Compound; Case; Method; Remark; Quadrupole coupling C_Q of ¹⁷O [MHz]; Field-gradient asymmetry η
amorphous InGaZnO4 cooled from the melt at 3 K/ps; "O atom (bonded to 3 In and 1 Ga; to 3 In without the defect; 3.46 Å from the defect) at an O vacancy (charge 0; the missing O was bonded to 1 In, 1 Ga and 2 Zn; nearest metals In at 1.5 Å, Ga at 1.8 Å, Zn at 2.2 Å, Zn at 2.7 Å and Ga at 3.5 Å)"; r2SCAN meta-GGA; "such values missed their lab check; a learned potential made the glass; includes a lasting rearrangement of the glass"; 1.57; 0.40